| Formula | Space group | Case | Method | Remark | Result |
|---|---|---|---|---|---|
| monoclinic HfO2 | P21/c | Te on O's site, on the O site with 4 Hf neighbours at a mean 2.20 Å, net spin 1 μB at charge +5 and 0 μB at charge +4, in a metastable form at charge +5 | DFT-HSE06 | it has rearranged away from the named sites; one charge is never the lowest (negative U); an unsure charge correction; such values missed their lab check | Franck–Condon energy E_FC in final charge state +5, from the ground-state geometry of initial charge state +4 0.90 eV; mean number of phonons emitted (Huang–Rhys factor) on relaxing in charge state +5 from the charge +4 geometry 31; effective phonon energy ħΩ in charge state +5, along the +5/+4 configuration coordinate 22 meV; Franck–Condon energy E_FC in final charge state +4, from the ground-state geometry of initial charge state +5 1.11 eV; mean number of phonons emitted (Huang–Rhys factor) on relaxing in charge state +4 from the charge +5 geometry 38; effective phonon energy ħΩ in charge state +4, along the +5/+4 configuration coordinate 24 meV |
| β-Si₃N₄ | - | Irᵢ center, net spin 1 μB at charge -2 and 0 μB at charge -3, in a metastable form at charge -2 | DFT-HSE06 | one charge is never the lowest (negative U); such values missed their lab check | Franck–Condon energy E_FC in final charge state -2, from the ground-state geometry of initial charge state -3 0.99 eV; mean number of phonons emitted (Huang–Rhys factor) on relaxing in charge state -2 from the charge -3 geometry 31; effective phonon energy ħΩ in charge state -2, along the -2/-3 configuration coordinate 27 meV; Franck–Condon energy E_FC in final charge state -3, from the ground-state geometry of initial charge state -2 1.31 eV; mean number of phonons emitted (Huang–Rhys factor) on relaxing in charge state -3 from the charge -2 geometry 37; effective phonon energy ħΩ in charge state -3, along the -2/-3 configuration coordinate 31 meV |
| wurtzite GaN | - | Irᵢ center, net spin 0 μB at charge +1 and 1 μB at charge 0 | HISS | a lower electronic state was found; such values missed their lab check | Franck–Condon energy E_FC in final charge state +1, from the ground-state geometry of initial charge state 0 1.47 eV; mean number of phonons emitted (Huang–Rhys factor) on relaxing in charge state +1 from the charge 0 geometry 74; effective phonon energy ħΩ in charge state +1, along the +1/0 configuration coordinate 18 meV; Franck–Condon energy E_FC in final charge state 0, from the ground-state geometry of initial charge state +1 0.96 eV; mean number of phonons emitted (Huang–Rhys factor) on relaxing in charge state 0 from the charge +1 geometry 45; effective phonon energy ħΩ in charge state 0, along the +1/0 configuration coordinate 19 meV |
| diamond cubic Si | Fd3̄m, no. 227 | Se_Si center, net spin 0 μB at charge +2 and 1 μB at charge +1 | DFT-HSE06 | such values missed their lab check | Franck–Condon energy E_FC in final charge state +2, from the ground-state geometry of initial charge state +1 0.03 eV; mean number of phonons emitted (Huang–Rhys factor) on relaxing in charge state +2 from the charge +1 geometry 0.76; effective phonon energy ħΩ in charge state +2, along the +2/+1 configuration coordinate 37 meV; Franck–Condon energy E_FC in final charge state +1, from the ground-state geometry of initial charge state +2 0.03 eV; mean number of phonons emitted (Huang–Rhys factor) on relaxing in charge state +1 from the charge +2 geometry 0.76; effective phonon energy ħΩ in charge state +1, along the +2/+1 configuration coordinate 37 meV |